r2SCAN predicts that glassy Ni–Pt–P (44 at.% Ni, 31 at.% Pt and 25 at.% P) (remark: a learned potential made the glass) has a Kubo-Greenwood dc resistivity at T = 300 K of 141 μΩ·cm.

r2SCAN predicts that W–B–N glass (56 at.% W, 10 at.% B and 34 at.% N) (remark: a learned potential made the glass) has a Kubo-Greenwood dc resistivity at T = 300 K of 246 μΩ·cm.

r2SCAN predicts that amorphous W58B27Ta15 (remark: a learned potential made the glass) has a Kubo-Greenwood dc resistivity at T = 300 K of 171 μΩ·cm.

r2SCAN gives glassy Mo–W–Ti–B (34 at.% Mo, 16 at.% W, 10 at.% Ti and 40 at.% B) (remark: a learned potential made the glass) a Kubo-Greenwood dc resistivity at T = 300 K of 179 μΩ·cm.

r2SCAN predicts that amorphous Cu50Hf50 (remark: a learned potential made the glass) has a Kubo-Greenwood dc resistivity at T = 300 K of 184 μΩ·cm.

r2SCAN predicts that amorphous W60B20N20 (remark: a learned potential made the glass) has a Kubo-Greenwood dc resistivity at T = 300 K of 200 μΩ·cm.

r2SCAN gives glassy Mo–Cu–Al (42 at.% Mo, 36 at.% Cu and 22 at.% Al) (remark: a learned potential made the glass; the alloy has partly unmixed) a Kubo-Greenwood dc resistivity at T = 300 K of 165 μΩ·cm.

r2SCAN predicts that glassy Ni–Al–Si–B (50 at.% Ni, 29 at.% Al, 9 at.% Si and 12 at.% B) (remark: a learned potential made the glass; some cells are partly ordered) has a Kubo-Greenwood dc resistivity at T = 300 K of 174 μΩ·cm.

r2SCAN gives glassy Ni–Ta–Al–Si (55 at.% Ni, 20 at.% Ta, 10 at.% Al and 15 at.% Si) (remark: a learned potential made the glass) a Kubo-Greenwood dc resistivity at T = 300 K of 193 μΩ·cm.

r2SCAN predicts that glassy Zr–Pt–Si–P (68 at.% Zr, 5 at.% Pt, 8 at.% Si and 19 at.% P) (remark: a learned potential made the glass) has a Kubo-Greenwood dc resistivity at T = 300 K of 198 μΩ·cm.

r2SCAN gives amorphous W64Ta36 (remark: a learned potential made the glass; some cells are partly ordered) a Kubo-Greenwood dc resistivity at T = 300 K of 142 μΩ·cm.

r2SCAN gives Ta–N glass (65 at.% Ta and 35 at.% N) (remark: a learned potential made the glass; some cells are partly ordered) a Kubo-Greenwood dc resistivity at T = 300 K of 233 μΩ·cm.

r2SCAN predicts that amorphous Zr56P25Ir14Si5 (remark: a learned potential made the glass) has a Kubo-Greenwood dc resistivity at T = 300 K of 232 μΩ·cm.

r2SCAN predicts that glassy W–Ta (79 at.% W and 21 at.% Ta) (remark: a learned potential made the glass; some cells are partly ordered) has a Kubo-Greenwood dc resistivity at T = 300 K of 140 μΩ·cm.

r2SCAN gives glassy Mo–W–B (54 at.% Mo, 6 at.% W and 40 at.% B) (remark: a learned potential made the glass) a Kubo-Greenwood dc resistivity at T = 300 K of 155 μΩ·cm.

r2SCAN predicts that glassy Ni–Au–B (61 at.% Ni, 22 at.% Au and 17 at.% B) (remark: a learned potential made the glass; the alloy has partly unmixed) has a Kubo-Greenwood dc resistivity at T = 300 K of 89.0 μΩ·cm.

r2SCAN predicts that amorphous Zr80Ti20 (remark: a learned potential made the glass) has a Kubo-Greenwood dc resistivity at T = 300 K of 149 μΩ·cm.

r2SCAN predicts that amorphous Ta40W40Si10C10 (remark: a learned potential made the glass) has a Kubo-Greenwood dc resistivity at T = 300 K of 176 μΩ·cm.

r2SCAN gives amorphous Ni59Ti25Nb9Zr7 (remark: a learned potential made the glass) a Kubo-Greenwood dc resistivity at T = 300 K of 186 μΩ·cm.

r2SCAN predicts that glassy NiPd (atomic ratio Ni:Pd = 50:50) (remark: a learned potential made the glass; some cells are partly ordered) has a Kubo-Greenwood dc resistivity at T = 300 K of 62.1 μΩ·cm.

r2SCAN predicts that glassy Ni–Ir–P (63 at.% Ni, 28 at.% Ir and 9 at.% P) (remark: a learned potential made the glass; some cells are partly ordered) has a Kubo-Greenwood dc resistivity at T = 300 K of 99.5 μΩ·cm.

r2SCAN gives amorphous Zr56B25Ir14Si5 (remark: a learned potential made the glass) a Kubo-Greenwood dc resistivity at T = 300 K of 208 μΩ·cm.

r2SCAN predicts that glassy Ti–Mo–Pd (59 at.% Ti, 27 at.% Mo and 14 at.% Pd) (remark: a learned potential made the glass) has a Kubo-Greenwood dc resistivity at T = 300 K of 156 μΩ·cm.

r2SCAN gives amorphous Zr50Mo38N12 (remark: a learned potential made the glass; some cells are partly ordered) a Kubo-Greenwood dc resistivity at T = 300 K of 157 μΩ·cm.

r2SCAN gives glassy Ta–Si (77 at.% Ta and 23 at.% Si) (remark: a learned potential made the glass) a Kubo-Greenwood dc resistivity at T = 300 K of 183 μΩ·cm.

r2SCAN gives glassy W–Zn (76 at.% W and 24 at.% Zn) (remark: a learned potential made the glass; some cells are partly ordered) a Kubo-Greenwood dc resistivity at T = 300 K of 168 μΩ·cm.

r2SCAN gives glassy MoNi (atomic ratio Mo:Ni = 50:50) (remark: a learned potential made the glass; some cells are partly ordered) a Kubo-Greenwood dc resistivity at T = 300 K of 116 μΩ·cm.

r2SCAN predicts that glassy Ca–Zr–Mg–P (70 at.% Ca, 20 at.% Zr, 5 at.% Mg and 5 at.% P) (remark: a learned potential made the glass; the alloy has partly unmixed) has a Kubo-Greenwood dc resistivity at T = 300 K of 126 μΩ·cm.